Computed values

[DFT-PBE] GeSi5N8 (Pm), -1% uniaxial strain along [100]: first-shell N bond distance (max.) = 1.842 Å, strain averaged over the two transverse directions = 0.271 %
[DFT-PBE] HfZr2N3 (P2/m, No. 10), ε_biax = +0.75% in the (001) plane: first-shell N bond distance (max.) = 2.335 Å, strain perpendicular to the (001) plane = -0.625 %